Simulation summary

When thermal atomic layer deposition of W on W(110) from WCl6 and HCOOH, with WCl6 dosed first (doses: 10 Pa for 2 s then 100 Pa for 10 s, with 5 s purges) is calculated with a mean-field microkinetic model on rev-vdW-DF2 (worse than guessing on published processes) (remark: this model missed its lab check; saturation is unsure, as dense layers rebuild the surface; no growth of W, with solid W17O47 favoured; that may be false, as this functional puts deposition too far uphill), the net number of W atoms deposited per unit area per cycle at 300 °C is 0.00 atoms/nm² and the net number of W atoms deposited per unit area per cycle at 400 °C is 0.00 atoms/nm².